First-principles data

amorphous Ga-Zn oxide (Ga:Zn = 2:1), Ga atom (bonded to 4 O and 1 H; to 4 O without the defect; 1.94 Å from the defect) at an O vacancy with two H 3.4 and 5.8 Å away (charge +2; as one H on metal and a hydroxyl; the missing O was bonded to 2 Ga and 1 Zn; the metals nearest to the vacant site are Ga at 1.7 Å, Ga at 2.0 Å, Zn at 2.2 Å, Ga at 3.3 Å and Zn at 3.4 Å); LAK on r2SCAN geometries (remark: such values missed their lab check; a learned potential made the glass; includes a lasting rearrangement of the glass; the sign means little, as η is near 1); quadrupole coupling C_Q of ⁷¹Ga 14.3 MHz
amorphous In-Ga-Zn oxide (In:Ga:Zn = 1:4:1), Ga atom (bonded to 4 O; 2.55 Å from the defect) at interstitial H (charge -1; as a hydroxyl; nearest metals Ga at 2.5 Å, Ga at 2.5 Å, Ga at 2.7 Å, Ga at 2.9 Å and Zn at 2.9 Å); LAK on r2SCAN geometries (remark: such values missed their lab check; a learned potential made the glass; metals trap two of the electrons, and in HSE06 such forms are almost never as stable as charge +1; includes a lasting rearrangement of the glass); quadrupole coupling C_Q of ⁷¹Ga 19.8 MHz
amorphous gallium zinc oxide with an atomic Ga:Zn ratio of 5:1, Ga atom (with a share of the trapped electrons; neighbours O at 1.92, 1.98 and 2.09 Å; nearest metal Zn at 2.47 Å; 3.84 Å from the defect) at interstitial H (charge -1; as a hydroxyl; nearest metals Ga at 2.5 Å, Zn at 2.6 Å, Ga at 2.7 Å, Zn at 2.8 Å and Ga at 3.0 Å); r2SCAN meta-GGA (remark: such values missed their lab check; a learned potential made the glass; metals trap two of the electrons); quadrupole coupling C_Q of ⁷¹Ga -33.8 MHz; field-gradient asymmetry η 0.67
amorphous In-Ga-Zn oxide (In:Ga:Zn = 3:2:1), Ga atom (neighbours O at 1.83, 1.83, 1.86 and 1.92 Å; nearest metal Zn at 2.90 Å; 2.47 Å from the defect) at interstitial H (charge +1; as a hydroxyl; nearest metals Ga at 2.5 Å, In at 2.6 Å, Ga at 2.6 Å, In at 2.7 Å and In at 2.8 Å); r2SCAN meta-GGA (remark: such values missed their lab check; a learned potential made the glass); quadrupole coupling C_Q of ⁷¹Ga 20.2 MHz; field-gradient asymmetry η 0.50
amorphous InGaZnO_x (In/Ga/Zn molar ratio 1/3/2), Ga atom (bonded to 4 O at 1.83 to 1.89 Å), non-defective cell, melt-quench realization 6; r2SCAN meta-GGA (remark: such values missed their lab check; a learned potential made the glass; the sign means little, as η is near 1); quadrupole coupling C_Q of ⁷¹Ga -13.7 MHz; field-gradient asymmetry η 0.98
amorphous InGaZnO_x (In/Ga/Zn molar ratio 2/3/1), Ga atom (bonded to 4 O; 3.56 Å from the defect) at interstitial H (charge +1; as a hydroxyl; nearest metals Ga at 2.6 Å, In at 2.7 Å, In at 2.7 Å, Zn at 3.2 Å and Ga at 3.2 Å); LAK on r2SCAN geometries (remark: such values missed their lab check; a learned potential made the glass; includes a lasting rearrangement of the glass); quadrupole coupling C_Q of ⁷¹Ga 23.5 MHz
amorphous indium gallium oxide with an atomic In:Ga ratio of 2:1, Ga atom (bonded to 5 O; 3.71 Å from the defect) at interstitial H (charge -1; as H on metal; nearest metals In at 1.8 Å, In at 1.9 Å, In at 2.9 Å, In at 3.0 Å and Ga at 3.7 Å); r2SCAN meta-GGA (remark: such values missed their lab check; a learned potential made the glass; usually not the lowest form at this charge); quadrupole coupling C_Q of ⁷¹Ga 23.9 MHz; field-gradient asymmetry η 0.85
amorphous indium gallium oxide with an atomic In:Ga ratio of 1:5, Ga atom (bonded to 4 O at 1.88 to 1.90 Å), non-defective cell, melt-quench realization 5; r2SCAN meta-GGA (remark: such values missed their lab check; a learned potential made the glass); quadrupole coupling C_Q of ⁷¹Ga -16.9 MHz; field-gradient asymmetry η 0.78
amorphous indium gallium oxide with an atomic In:Ga ratio of 1:2, Ga atom (bonded to 5 O at 1.86 to 2.05 Å), non-defective cell, melt-quench realization 6; r2SCAN meta-GGA (remark: such values missed their lab check; a learned potential made the glass); quadrupole coupling C_Q of ⁷¹Ga 22.1 MHz; field-gradient asymmetry η 0.06
amorphous InGaZnO_x (In/Ga/Zn molar ratio 2/1/3), Ga atom (neighbours O at 1.80, 1.87 and 1.88 Å; H at 1.61 Å; nearest metal Zn at 2.88 Å; 1.61 Å from the defect) at interstitial H (charge -1; as H on metal; nearest metals Ga at 1.6 Å, In at 2.1 Å, In at 2.9 Å, Zn at 3.4 Å and Ga at 3.7 Å); r2SCAN meta-GGA (remark: such values missed their lab check; a learned potential made the glass; usually not the lowest form at this charge; includes a lasting rearrangement of the glass); quadrupole coupling C_Q of ⁷¹Ga -9.8 MHz; field-gradient asymmetry η 0.66
Ga2O3 in the amorphous phase, Ga atom (bonded to 4 O and 1 H; to 4 O without the defect; 1.90 Å from the defect) at an O vacancy with one H 2.3 Å away (charge -1; as H on metal; the missing O was bonded to 3 Ga; the metals nearest to the vacant site are Ga at 1.0 Å, Ga at 1.7 Å, Ga at 3.0 Å, Ga at 3.5 Å and Ga at 3.6 Å); HSE06 on r2SCAN geometries (remark: such values missed their lab check; a learned potential made the glass; metals trap two of the electrons; includes a lasting rearrangement of the glass); quadrupole coupling C_Q of ⁷¹Ga -20.2 MHz
amorphous In-Ga oxide (In:Ga = 3:1), Ga atom (bonded to 5 O; to 4 O without the defect; 3.78 Å from the defect) at an O vacancy holding one H (charge +1; as H on metal; the missing O was bonded to 3 In and 1 Ga; nearest metals In at 2.0 Å, In at 2.4 Å, Ga at 2.5 Å, In at 2.6 Å and In at 2.8 Å); HSE06 on r2SCAN geometries (remark: such values missed their lab check; a learned potential made the glass; includes a lasting rearrangement of the glass); quadrupole coupling C_Q of ⁷¹Ga 21.5 MHz
amorphous InGaZnO_x (In/Ga/Zn molar ratio 1/3/6), Ga atom (with a share of the trapped electrons; neighbours O at 1.86, 1.87 and 1.94 Å; nearest metal Ga at 2.47 Å; 3.95 Å from the defect) at interstitial H (charge -1; as a hydroxyl; nearest metals Zn at 2.4 Å, In at 2.6 Å, Ga at 2.6 Å, Ga at 2.6 Å and Zn at 2.7 Å); r2SCAN meta-GGA (remark: such values missed their lab check; a learned potential made the glass; metals trap two of the electrons, and in HSE06 such forms are almost never as stable as charge +1); quadrupole coupling C_Q of ⁷¹Ga -15.8 MHz; field-gradient asymmetry η 0.54
amorphous gallium zinc oxide with an atomic Ga:Zn ratio of 1:1, Ga atom (bonded to 4 O at 1.82 to 1.97 Å), non-defective cell, melt-quench realization 7; r2SCAN meta-GGA (remark: such values missed their lab check; a learned potential made the glass); quadrupole coupling C_Q of ⁷¹Ga 22.7 MHz; field-gradient asymmetry η 0.60
amorphous InGaZnO4, Ga atom (bonded to 4 O; 3.55 Å from the defect) at an O vacancy holding one H (charge -1; as H on metal; the missing O was bonded to 2 Ga and 1 Zn; nearest metals Ga at 1.5 Å, Ga at 1.5 Å, Zn at 2.0 Å, Zn at 3.8 Å and In at 3.8 Å); LAK on r2SCAN geometries (remark: such values missed their lab check; a learned potential made the glass; metals trap two of the electrons, and in HSE06 such forms are almost never as stable as charge +1); quadrupole coupling C_Q of ⁷¹Ga 11.3 MHz
amorphous In-Ga oxide (In:Ga = 1:1), Ga atom (bonded to 4 O; 3.43 Å from the defect) at an O vacancy holding two H (charge +2; as one H on metal and a hydroxyl; the missing O was bonded to 3 Ga; nearest metals Ga at 1.9 Å, Ga at 2.0 Å, Ga at 2.4 Å, In at 3.3 Å and Ga at 3.3 Å); r2SCAN meta-GGA (remark: such values missed their lab check; a learned potential made the glass; the sign means little, as η is near 1); quadrupole coupling C_Q of ⁷¹Ga -21.6 MHz; field-gradient asymmetry η 0.91
amorphous InGaZnO_x (In/Ga/Zn molar ratio 2/1/1), Ga atom (bonded to 5 O; 2.70 Å from the defect) at interstitial H (charge -1; as H on metal; nearest metals In at 1.8 Å, Ga at 1.9 Å, Ga at 2.7 Å, Ga at 3.2 Å and In at 3.2 Å); r2SCAN meta-GGA (remark: such values missed their lab check; a learned potential made the glass; the structure isn't a minimum in HSE06; usually not the lowest form at this charge; includes a lasting rearrangement of the glass); quadrupole coupling C_Q of ⁷¹Ga 20.6 MHz; field-gradient asymmetry η 0.78
amorphous InGaZnO_x (In/Ga/Zn molar ratio 1/2/1), Ga atom (bonded to 4 O; 3.74 Å from the defect) at an O vacancy (charge +2; the missing O was bonded to 2 Ga and 1 Zn; nearest metals Ga at 2.5 Å, Zn at 2.7 Å, Ga at 2.7 Å, Ga at 2.9 Å and Ga at 3.1 Å); HSE06 on r2SCAN geometries (remark: such values missed their lab check; a learned potential made the glass); quadrupole coupling C_Q of ⁷¹Ga -23.8 MHz
amorphous In-Ga-Zn oxide (In:Ga:Zn = 1:1:2), Ga atom (with a share of the trapped electrons; neighbours O at 1.82, 1.87 and 1.91 Å; nearest metal Ga at 2.54 Å; 1.75 Å from the defect) at an O vacancy (charge 0; the missing O was bonded to 2 Ga and 1 Zn; nearest metals Ga at 1.5 Å, Ga at 1.7 Å, Zn at 2.0 Å, Zn at 3.5 Å and Ga at 3.6 Å); r2SCAN meta-GGA (remark: such values missed their lab check; a learned potential made the glass; the sign means little, as η is near 1); quadrupole coupling C_Q of ⁷¹Ga -9.4 MHz; field-gradient asymmetry η 0.95